Calculated properties

r2SCAN+rVV10 predicts that Si2Cl6 on NH-terminated θ-TaN(0001), a complete NH layer occupying the next N sites (coverage 1.12 per nm², intact) (remark: an idealized termination) has a closest-contact distance between adsorbate Cl and surface H atoms not bonded to each other of 2.71 angstrom, a maximum change in Si–Si bond length upon adsorption of 0.028 angstrom and a largest Si-Cl bond length change, adsorbed minus free molecule of 0.003 angstrom.